DFT results

At the r²SCAN with half a core hole level, an O atom (neighbours Ga at 1.91 Å (which has 4 O), Zn at 1.95 Å (4 O), In at 2.17 Å (5 O)) in low-density a-InGaZnO4 (ρ = 5.24 g/cm³) (quenched, defect-free, sample ID 1, 1 eV broadening applied, energy calibrant: measured ZnO peak) (remark: such values missed their lab check; a learned potential made the glass) shows a photon energy at which the O K-edge absorption cross section first reaches 0.25 Mb of 531.64 eV, an E_centroid (O K-edge XAS, 528–548 eV) of 538.57 eV, a position of the 1st of 3 absorption peaks at the O K edge of 534.3 eV, an absorption peak position E_peak at the O K edge (peak 2 of 3) of 536.8 eV and an oxygen K-edge NEXAFS peak position (3rd peak out of 3) of 540.8 eV.